Calculated properties

Within DFT-r2SCAN, ZnSiO₃ in Cm is found to have an effective mass of electrons of 0.34 m0.
A nanosheet of WTe₂ (under an in-plane biaxial strain of -1%) was studied in PET-OMAD-S (machine-learned potential), where its strain energy per atom equals 2.422 meV/atom and its mean in-plane stress (σ_xx + σ_yy)/2 (negative in compression) equals -1.139 N/m.
Within DFT-PBEsol, CdHg2S3 in C2 is found to have a volumetric mass density of 7.311 g/cm³, a lattice parameter a of 6.949 Å, a c-axis length of 9.487 Å and an average distance from the S site to its first coordination shell of 2.612 Å.
Within DFT-PBEsol, Sc₂Se₂Te in I4̄m2 (remark: doubtful: the cell is unstable against strain in DFT) is found to have a C11 of 76.09 GPa, a C12 of 40.06 GPa, a C13 of 43.42 GPa, a C33 of 117.3 GPa and a C44 of -10.32 GPa.
Within DFT-PBEsol, In₂AlAs₂Sb in P3m1 (external pressure of 4 GPa) is found to have a volume change of -6.228 %.
Na₃Cr₂SbO₆ in C2/m was studied in DFT-r2SCAN, where its net magnetic moment μ equals 0.00 μB/atom.
Within PBE+U, Mg₂NiAlO₅ in Ima2 is found to have a lattice parameter a of 13.75 Å, a cell length b of 5.170 Å and a c-axis length of 5.127 Å.
Within DFT-PBEsol, Ti₂TaCo₆Al₃ in Pmm2 (+1.5% (001) biaxial strain) is found to have an atomic volume of 12.5 Å³/atom.
Al₄GaP₇N₁₂ in P3m1 was studied in DFT-PBEsol, where its volumetric mass density equals 3.607 g/cm³, its mean nearest-neighbor separation equals 1.779 Å, its lattice parameter a equals 6.680 Å, its c-axis length equals 6.701 Å and its avg. NN distance at the P site (4 neighbors) equals 1.890 Å.
Within PET-OMat-S (machine-learned potential), Cs4HfTiCl12 in R-3m is found to have a formation energy per atom of -2.14 eV/atom.
Within PBE+D3(BJ), Se in P3₁21 (+3% (0001) biaxial strain) is found to have a lattice parameter a of 4.181 Å, a c-axis length of 5.055 Å, a volumetric mass density of 5.139 g/cm³, a mean nearest-neighbor separation of 2.431 Å, a minimum first-shell coordination distance d_min of Se of 2.431 Å and a d_max from Se to its first coordination shell of 2.431 Å. When unstrained Se (P3121) is measured, a = 4.36, c = 4.95 Å (298 K, crystalline). When unstrained Se (hexagonal, P3121) is measured, the density is 4.8 g/cm³ (300 K).
β-Si₃N₄ (-0.5% (0001) biaxial strain) was studied in PET-OMat-S (machine-learned potential), where its strain energy per atom equals 0.883 meV/atom and its mean biaxial stress (tension positive) equals -2.681 GPa.
Within DFT-r2SCAN, Hf₅ZrN₆ in P6̄m2 (external pressure of 8 GPa) is found to have a volume change of -2.652 %.
SiGe2N4 in P21/m (+4.5% shear strain between [001] and [010]) was studied in HSE06@PBE, where its calculated lowest direct band-gap energy E_dir equals 4.292 eV.
Nd₂FeO₄ in I4/mmm was studied in PBEsol+U, where its largest local spin magnetic moment μ_spin equals 2.880 μ_B.
ZrTi₅ in P6̄m2 was studied in DFT (LDA), where its density of states within about 0.2 eV of the Fermi energy equals 1.046 states/eV per atom.